Computed values

TiC on 1.8 nm HfO2 and 0.7 nm SiO2, oxygen plane with 3 vacant, contact plane with 4 vacant, second plane with 3 N and 1 O | Tsu-Esaki tunnelling with the PBEsol/HSE06 barrier and PBEsol band mass | base-10 logarithm of the gate leakage current density: -1.79 A/cm²